{"compound": "PbGeO2", "space_group": "#8", "method": "HSE06@PBE", "calculated direct gap Eg,dir [eV]": 2.366}
{"compound": "In2GaSe2S", "space_group": "#8", "method": "PBE+D3(BJ)", "calculated direct gap Eg,dir [eV]": 0.627}